MACE-MPA-0 (machine-learned potential) gives Ta2O5 [Pmmn] (remark: doubtful) an energy relative to the Pmm2 phase of -42.10 meV/atom.